First-principles data

compound, space group, system, method, remark, defect formation energy at mid-gap [eV]
brownmillerite Sr2ScGaO5, -, "oxygen-site vacancy, Wyckoff 8c, x = 0.01, y = 0.75, z = 0.25, in the chemical potential limit that most favors the defect", r2SCAN with HSE06 band edges, further charges may be stable, 0.48
LaV2O6(IO3), "Pbcm, orthorhombic", "substitutional chlorine impurity at the oxygen site, 4d site at (0.48, 1.0, 0.25), in equilibrium with the decomposition phases", r2SCAN with HSE06 band edges, further charges may be stable, 2.30
Sr2MgSb2, "Cmc2_1, orthorhombic", "substitutional lanthanum impurity at the strontium site, 4a site at x = 0, y = 0.03, z = 0, growth conditions giving the lowest defect formation energy", r2SCAN+rVV10 with HSE06 band edges, -, 0.09
half-Heusler ZrRhSb, -, "antimony-site vacancy, at the allowed chemical potentials that minimize its formation energy", r2SCAN with HSE06 band edges, -, 3.87
B2AsP, "P-4m2, tetragonal", "phosphorus-site vacancy, at the allowed chemical potentials that minimize its formation energy", r2SCAN with HSE06 band edges, further charges may be stable, 3.70
MgCdSi2As4, "I-4, tetragonal", "substitutional aluminum impurity at the silicon site, Wyckoff site 2b, x = 0, y = 0, z = 0.5, growth conditions minimizing the defect formation energy", r2SCAN with HSE06 band edges, -, 0.17
Cu2GeSe3, "Cc, monoclinic", "copper-site vacancy, 4a site at x = 0.01, y = 0.25, z = 0.5, growth conditions giving the lowest defect formation energy", r2SCAN with HSE06 band edges, further charges may be stable, 0.30
CdSnSbP, "Cc, monoclinic", "antimony-on-phosphorus antisite defect, at the allowed chemical potentials that minimize its formation energy", r2SCAN+rVV10 with HSE06 band edges, -, 0.12